DFT-LDA gives a neutral magnesium vacancy (VMg) (site 1 of 3) in Mg7ZnO8 (space group Cmmm, orthorhombic) (pure-element reservoirs, 32-atom supercell) a defect formation energy of 8.54 eV.
PBE+D3(BJ) predicts that neutral antisite sulfur on the tin sublattice (SSn) (site 2 of 4) in Sn2S3Se (space group P3m1, trigonal) (pure-element reservoirs, 36-atom supercell) has a defect formation energy of 2.22 eV.
BLYP gives a neutral calcium interstitial (Ca_i) in CaAgP (space group P-62m, hexagonal) (pure-element reservoirs, 27-atom supercell) (remark: doubtful: it includes the strain energy of another functional's geometry) a defect formation energy of 4.63 eV.
DFT-LDA gives neutral antisite bismuth on the iron sublattice (BiFe) in R-phase BiFeO3 (pure-element reservoirs, 30-atom supercell) (remark: doubtful: it includes the strain energy of another functional's geometry) a defect formation energy of 1.82 eV.
LAK predicts that a neutral niobium vacancy (VNb) in full-Heusler NbFe2Al (pure-element reservoirs, 32-atom supercell) (remark: doubtful: it includes the strain energy of another functional's geometry) has a defect formation energy of 3.26 eV.
GGA-PBEsol predicts that a neutral Sn vacancy in vacancy-ordered double perovskite Cs2SnCl6 (space group Fm-3m) (36-atom cell, from the pure elements) (remark: doubtful: it includes the strain energy of another functional's geometry) has a defect formation energy of 6.79 eV.
PET-OMat-S (machine-learned potential) predicts that a neutral nitrogen vacancy (VN) (site 2 of 2) in Ti4CN3 (space group P-3m1, trigonal) (pure-element reservoirs, 32-atom supercell) has a defect formation energy of 3.01 eV.
GGA-PBEsol predicts that a neutral indium vacancy (VIn) (next to 1 P and 3 Sb) in In2GaP2Sb (space group P3m1, trigonal) (pure-element reservoirs, 24-atom supercell) has a defect formation energy of 1.04 eV.
LAK predicts that a neutral aluminum interstitial (Al_i) in Al4P3Sb (space group Cm, monoclinic) (pure-element reservoirs, 32-atom supercell) (remark: doubtful: it includes the strain energy of another functional's geometry) has a defect formation energy of 4.13 eV.
PET-OMat-S (machine-learned potential) gives a neutral nitrogen vacancy (VN) (site 4 of 4) in ScInN2 (space group P2/m, monoclinic) (pure-element reservoirs, 24-atom supercell) a defect formation energy of 1.63 eV.
MACE-MPA-0 (machine-learned potential) predicts that neutral antisite silicon on the nitrogen sublattice (SiN) (next to 3 Si) in Ge3Si3N8 (space group P-6, hexagonal) (pure-element reservoirs, 28-atom supercell) has a defect formation energy of 6.50 eV.
GGA-PBE predicts that a neutral nitrogen vacancy (VN) (site 3 of 6) in Hf2TiNb3N6 (space group P3m1, trigonal) (pure-element reservoirs, 48-atom supercell) has a defect formation energy of 2.64 eV.
GGA-PBEsol predicts that neutral antisite carbon on the nitrogen sublattice (CN) in Hf4Al2CN (space group P-3m1, trigonal) (pure-element reservoirs, 32-atom supercell) (remark: doubtful: it includes the strain energy of another functional's geometry) has a defect formation energy of 1.54 eV.
MACE-MPA-0 (machine-learned potential) gives a neutral indium interstitial (In_i) in InGa3Sb4 (space group P-4m2, tetragonal) (pure-element reservoirs, 32-atom supercell) a defect formation energy of 1.32 eV.
PBE+D3(BJ) predicts that a neutral titanium vacancy (VTi) in alpha-TiNBr (pure-element reservoirs, 24-atom supercell) has a defect formation energy of 10.72 eV.
r2SCAN meta-GGA gives neutral boron at an interstitial site (B_i) in rock-salt HfC (supercell of 32 atoms, under hafnium-rich conditions) a defect formation energy of 2.93 eV.
r2SCAN meta-GGA gives a neutral Al vacancy (site 2 of 2) in Al3BN4 (space group P-42m) (under +2.4% of biaxial strain in the (001) plane, 32-atom cell, from the pure elements) (remark: doubtful: it includes the strain energy of another functional's geometry) a defect formation energy of 7.59 eV.
rev-vdW-DF2 predicts that a neutral tin vacancy (VSn) (next to 6 S) in Sn2S3Te (space group P3m1, trigonal) (pure-element reservoirs, 24-atom supercell) (remark: doubtful: the cell, or its vacuum, may be too small for this result) has a defect formation energy of 2.65 eV.
PET-OMat-S+D3(BJ) (machine-learned potential) predicts that a neutral Se-on-S antisite in Se5S (space group C2) (36-atom cell, Se-rich) has a defect formation energy of 0.02 eV.
GGA-PBE gives neutral antisite aluminum on the antimony sublattice (AlSb) in AlSb (space group Cmc21, orthorhombic) (-1% biaxial (10-10) strain, 32-atom supercell, Sb-rich conditions) a defect formation energy of 2.75 eV.
GGA-PBEsol predicts that a neutral aluminum vacancy (VAl) (site 2 of 7) in Al7As4Sb3 (space group R3m, rhombohedral) (pure-element reservoirs, 42-atom supercell) has a defect formation energy of 2.05 eV.
GGA-PBE predicts that neutral oxygen at an interstitial site (O_i) in NbCoSn (space group I-4m2, tetragonal) (-1.5% biaxial (001) strain, 24-atom supercell, elemental reference states) (remark: doubtful: it includes the strain energy of another functional's geometry) has a defect formation energy of 0.16 eV.
GGA-PBEsol predicts that a neutral Ru vacancy in TiRuO4 (space group P-421m) (24-atom cell, from the pure elements) has a defect formation energy of 4.29 eV.
r2SCAN meta-GGA predicts that a neutral titanium vacancy (VTi) (next to 6 N) in Ti5CN4 (space group C2/m, monoclinic) (pure-element reservoirs, 30-atom supercell) has a defect formation energy of 3.45 eV.
GGA-PBEsol gives a neutral sulfur interstitial (S_i) in Li2S (space group I4/mmm, tetragonal) (-1% biaxial (001) strain, 48-atom supercell, S-rich conditions) a defect formation energy of 1.65 eV.
GGA-PBEsol gives a neutral Pb vacancy in rock-salt PbTe (space group Fm-3m) (32-atom cell, Pb-rich) a defect formation energy of 2.21 eV.
PET-MAD-S 1.6 (machine-learned potential) gives a neutral niobium vacancy (VNb) in Ta3NbC4 (space group P-6m2, hexagonal) (pure-element reservoirs, 32-atom supercell) a defect formation energy of 4.96 eV.
r2SCAN+D3(BJ) predicts that a neutral K vacancy in KNbO3 (space group P4mm) (30-atom cell, from the pure elements) (remark: doubtful: it includes the strain energy of another functional's geometry) has a defect formation energy of 5.34 eV.
PBE+D3 gives a neutral indium vacancy (VIn) in 2H-CuInO2 (pure-element reservoirs, 32-atom supercell) (remark: doubtful: it includes the strain energy of another functional's geometry) a defect formation energy of 5.58 eV.
revPBE+D3(BJ) gives neutral antisite zinc on the silver sublattice (ZnAg) in Ag3Zn (space group Pm-3m, cubic) (supercell of 32 atoms, under silver-rich conditions) (remark: doubtful: it includes the strain energy of another functional's geometry) a defect formation energy of 0.10 eV.
SevenNet-l3i5 (machine-learned potential) gives neutral antisite silicon on the palladium sublattice (SiPd) in PtPdSi2 (space group Pmn21, orthorhombic) (pure-element reservoirs, 32-atom supercell) a defect formation energy of 1.97 eV.
r2SCAN meta-GGA predicts that neutral copper at an interstitial site (Cu_i) in Cd3SeTe2 (space group C2, monoclinic) (pure-element reservoirs, 24-atom supercell) has a defect formation energy of 1.46 eV.